First-principles data

[r²SCAN] Zr12AuIn3 (P4/mmm): average QTAIM charge of Zr = 0.57 e, average QTAIM charge of Au = -2.29 e, average QTAIM charge of In = -1.50 e
[r²SCAN] Na5Cm4Si4O16F (I-4): calculated Eg^SOC = 3.68 eV
[r2SCAN+rVV10] rhombohedral CsRb2TlCl6 (R-3): average volume per atom = 35.5 Å³/atom
[r²SCAN] Ru5CuSi4 (P4/mmm): free-carrier plasma frequency = 5.23 eV, √⟨v_F²⟩ = 4.68 ×10⁵ m/s, interconnect figure of merit ρλ = 10.6 ×10⁻¹⁶ Ω m², ħω_p,min = 2.99 eV, largest principal plasma frequency = 6.05 eV, product of bulk resistivity and mean free path (ρ0λ) along the optimal axis = 8.11 ×10⁻¹⁶ Ω m²
[r2SCAN+rVV10] triclinic C10H14LiN5O3 (P-1): average volume per atom = 9.8 Å³/atom
[HSE] monoclinic Pd(SO4)2·2H2O (P2_1/c): calculated band gap = 3.01 eV
[r²SCAN] La3Pd2Ge4 (C2/m): La 5d PDOS at EF (states/eV/La atom) = 0.59, La 4f PDOS at EF (states/eV/La atom) = 0.068, Pd 4d PDOS at EF (states/eV/Pd atom) = 0.26, Ge 4s PDOS at EF (states/eV/Ge atom) = 0.014, Ge 4p PDOS at EF (states/eV/Ge atom) = 0.42
[r²SCAN] CuAl (Pnma): mean Bader atomic volume of copper = 18.4 Å^3, mean Bader atomic volume of aluminum = 8.2 Å^3
[r²SCAN] cubic NiIr5S8 (F-43m): net spin moment = 0.00 μB/atom
[r²SCAN] Nb2MoFe (P4/mmm): bulk modulus = 189 GPa
[r²SCAN] orthorhombic Ca2CuSi (Amm2): reflectance trough wavelength = 440 nm, dip reflectivity R_dip = 35 %
[r²SCAN] triclinic Ni13Pt2 (P-1): mean Bader atomic volume of nickel = 10.8 Å^3, mean Bader atomic volume of platinum = 17.5 Å^3